the reaction CH3OH* → CH2OH* + H* on Ru(10-15) precovered with 8.9 O per nm², 1.35 nm² cell by rev-vdW-DF2 (remark: this method missed its lab check on clean surfaces' barriers; the layer rearranges into a higher form than its reference, and a lower one may exist; the search may have missed a lower arrangement of the layer) -> activation barrier relative to the adsorbed reactant 0.95 eV, reverse barrier referenced to the products adsorbed separately 0.43 eV, ΔΔE_TS (covered − clean, each vs. gas phase) 0.46 eV
TaB2 (P6/mmm, #191), F diffusing interstitially, parallel to the (001) plane, where diffusion is fastest, p(F2) = 1 bar, dilute limit, compound formation neglected by r²SCAN+rVV10 + harmonic transition-state theory on rescaled r²SCAN geometries and vibrations (remark: not checked against measurements; the real crystal is probably full of vacancies, unlike this ideal one) -> log10 permeability in atoms/(m·s) at 100 °C -30.9, log10 permeability in atoms/(m·s) at 400 °C -9.3, log10 permeability in atoms/(m·s) at 800 °C 0.8
amorphous oxide of Ga and Zn in the atomic ratio 2:1, O atom (bonded to 2 Ga and 1 Zn; 3.89 Å from the defect) at interstitial H (charge -1; as H on metal; nearest metals Ga at 1.6 Å, Ga at 2.5 Å, Ga at 2.9 Å, Ga at 3.0 Å and Ga at 3.2 Å) by r²SCAN (remark: such values missed their lab check; a learned potential made the glass; usually not the lowest form at this charge) -> ¹⁷O quadrupolar coupling constant C_Q 5.17 MHz, quadrupolar asymmetry parameter ηQ 0.82
periclase (MgO), complex of an Al substitutional on Mg and a N substitutional on O, charge 0, atom: Mg with 1 N at 2.07 Å and 5 O at 2.11 to 2.14 Å, 2.1 Å from the defect by r²SCAN ΔSCF (remark: such values missed their lab check, which had only other elements; the frozen core may make Mg's shifts 10 to 20% too large) -> Mg 2p core-electron binding energy shift (ΔCEBE) relative to the pristine lattice -0.53 eV, initial-state Mg 2p binding-energy shift with respect to the pristine crystal -0.44 eV, final-state contribution to the Mg 2p core-level shift relative to the perfect crystal -0.09 eV
gas-phase silylation Cu(dmap)2 + Si2H6 → Cu(SiH3)(dmap) + SiH3OCH(CH2N(CH3)2)(CH3), dmap: 1-dimethylamino-2-propoxide by ωB97X-D3(BJ) -> entropy of the doublet transition state relative to the separated reactants at 298 K and 1 bar -193.8 J/(mol K), ΔZPVE from the separated reactants to the doublet TS 10.7 kJ/mol
SiMe3(NHSiMe3) adsorbed on Si0.5Ge0.5(100), with OH on each dimer's Si and H on its Ge, on alternate sides of the row, coverage 0.82 per nm², intact by HSE06-D3//r²SCAN+rVV10 (remark: not checked against measurements; one random arrangement of the alloy) -> adsorption energy, defined as E(adsorbate/surface) − E(surface) − E(free adsorbate) -0.93 eV
cubic Y2O3 (Ia-3, #206), Sc substitutional on Y, charge +1, spin 1/2, on the Y site with 6 O at a mean 2.28 Å, about C1 symmetry, nucleus: Sc with 6 O at 2.07 to 2.29 Å, part of the defect, 2.29 Å from the atom with the most spin by PBEsol on HSE06 geometries (remark: not checked against measurements) -> eQV_zz/h at the ⁴⁵Sc nucleus -21.8 MHz
As on Ga's site with added H near the interface of Al2O3 on cation-terminated In0.5Ga0.5As(001), 0.6 Å into the In0.5Ga0.5As from interface 1, the upper cation-terminated (001) face of In0.5Ga0.5As against Al2O3 by r²SCAN (remark: one site in one model; the passivant doesn't stay bonded at the defect; includes a wider rearrangement of the stack; not checked against measurements) -> energy required to remove the H atom to a free neutral atom at fixed defect charge +1 2.70 eV, binding energy relative to an isolated H atom (positive if bound) with the Fermi level at the valence band maximum of In0.5Ga0.5As 2.49 eV, H binding energy relative to the gas-phase atom (positive when bound, EF midway between the VBM and CBM of In0.5Ga0.5As) 2.59 eV, E_bind(H) (isolated-atom reference, exothermic positive, EF = E_CBM of In0.5Ga0.5As) 2.50 eV
the reaction (CH3)3CNH2* → CH3C(CH2)(CH3)NH2* + H* on Mo(110) precovered with 1.7 C6H6 per nm², 1.75 nm² cell by optB88-vdW//rev-vdW-DF2 (remark: the same calculation in rev-vdW-DF2 missed its lab check on clean surfaces' barriers; the clean surface's cell may differ in width) -> ΔΔE_TS (covered − clean, each vs. gas phase) 0.12 eV
diamond-cubic Ge, complex of a N substitutional and O at an interstitial site, total spin moment of 0 μB in the +1 charge state and 1 μB in the 0 charge state by HISS (remark: this method missed its lab check) -> charge-state transition level (0/1+) referenced to the VBM 0.24 eV, charge-state transition level (0/1+) under the CBM 0.82 eV
a free-standing (-111) film of 6 cation layers cut from monoclinic (P21/c) ZrO2, bare, doped with 2 Sm for Zr and 1 O vacancy per 44 Å² cell, dopants in the outermost cation layer by LDA on r²SCAN+rVV10 geometries (remark: not checked against measurements) -> E_sol(Sm), bixbyite Sm2O3 consumed, monoclinic ZrO2 released -0.506 eV per Sm, change in E_vac(dopant side) − E_vac(far side) due to doping -1.13 eV
(0001) surface of α-Al2O3, hydroxylated with 15.3 bridging OH per nm², reaction O-Si(SiCl3)Cl2* + H2O → O-Si(SiCl3)Cl(OH)* + HCl (co-reactant's ligand exchange; following O-H* + Si2Cl6 → O-Si(SiCl3)Cl2* + HCl; the grafted Si is bonded to one O and two OH of the surface; SiCl3 = trichlorosilyl), 1.37 nm² supercell by r²SCAN+rVV10 -> E_HOMO − E_vac of the slab before the reaction step -7.02 eV, E_LUMO − E_vac of the slab before reaction -2.03 eV, highest occupied level of the slab relative to the vacuum level after the reaction and removal of any gaseous product -6.54 eV, E_LUMO of the reacted slab vs. vacuum (any gas-phase product removed) -1.68 eV